Ga4SiS8 (F-43m)
functional: r2SCAN+rVV10
magnetic moment per atom: 0.0 Bohr magnetons per atom

monoclinic La$_6$RuBi$_3$Se$_2$ (C2/m)
functional: r2SCAN+rVV10
remark: the magnetic order is undecided
magnetic moment per atom: 0.1 Bohr magnetons per atom

orthorhombic Y$_5$AgCdBi (Fmmm)
functional: DFT (r2SCAN)
magnetic moment per atom: 0.0 Bohr magnetons per atom

CsTi3SnBi3 (R-3m)
functional: r2SCAN+rVV10
magnetic moment per atom: 0.0 Bohr magnetons per atom

monoclinic Ga$_{15}$MoN$_{16}$ (Cm)
functional: DFT (r2SCAN)
remark: the magnetic order is undecided
magnetic moment per atom: 0.0 Bohr magnetons per atom

rhombohedral Y$_2$Co$_3$Ga (R-3m)
functional: DFT (r2SCAN)
magnetic moment per atom: 0.6 Bohr magnetons per atom

Cs2PbS3 (C2/m)
functional: DFT (r2SCAN)
magnetic moment per atom: 0.0 Bohr magnetons per atom

tetragonal CsTb$_3$Ni$_8$As$_8$ (P4/mmm)
functional: DFT (r2SCAN)
remark: 4f moments left out
magnetic moment per atom: 0.0 Bohr magnetons per atom

tetragonal Sr$_2$ThIr$_8$PbGe$_6$Si$_2$ (P4/mmm)
functional: DFT (r2SCAN)
magnetic moment per atom: 0.0 Bohr magnetons per atom

trigonal LiPb$_3$SiSe$_4$Br$_3$ (P-3)
functional: hybrid DFT (HSE06)
magnetic moment per atom: 0.0 Bohr magnetons per atom

monoclinic ScAs$_5$O$_{14}$ (P2$_1$)
functional: DFT (r2SCAN)
magnetic moment per atom: 0.0 Bohr magnetons per atom

rhombohedral MgGeWN$_4$ (R3)
functional: DFT (r2SCAN)
magnetic moment per atom: 0.0 Bohr magnetons per atom

HgInGaSnP4 (I-4)
functional: r2SCAN+rVV10
magnetic moment per atom: 0.0 Bohr magnetons per atom

rhombohedral Y$_2$SnSb (R-3m)
functional: DFT (r2SCAN)
magnetic moment per atom: 0.0 Bohr magnetons per atom

orthorhombic KLi$_9$Ba$_{17}$Sc$_9$Si$_{18}$ (Pmm2)
functional: r2SCAN+rVV10
magnetic moment per atom: 0.0 Bohr magnetons per atom

MgSb2S4 (Pnma)
functional: hybrid DFT (HSE06)
magnetic moment per atom: 0.0 Bohr magnetons per atom

tetragonal Pt$_8$Cu (I4/mmm)
functional: DFT (r2SCAN)
magnetic moment per atom: 0.0 Bohr magnetons per atom

Sr2Si3O8 (P21)
functional: hybrid DFT (HSE06)
magnetic moment per atom: 0.0 Bohr magnetons per atom

tetragonal Ta$_7$PdSe (P4/nmm)
functional: rev-vdW-DF2
magnetic moment per atom: 0.0 Bohr magnetons per atom

orthorhombic ZrCu$_2$As$_2$ (Pnma)
functional: r2SCAN+rVV10
magnetic moment per atom: 0.0 Bohr magnetons per atom

tetragonal BaMn$_2$Co$_4$As$_4$ (I4/mmm)
functional: DFT (r2SCAN)
magnetic moment per atom: 0.0 Bohr magnetons per atom

rhombohedral Be$_2$CO$_4$ (R-3)
functional: DFT (r2SCAN)
magnetic moment per atom: 0.0 Bohr magnetons per atom

orthorhombic HfTaV$_2$Re$_2$ (Imm2)
functional: DFT (r2SCAN)
magnetic moment per atom: 0.0 Bohr magnetons per atom

monoclinic Hg$_2$CdS$_3$ (Cc)
functional: r2SCAN+rVV10
magnetic moment per atom: 0.0 Bohr magnetons per atom